{"formula": "triclinic GeInO7ScSi", "sg": "No. 1", "xc": "DFT (PBE)", "volume [Å³/atom]": 13}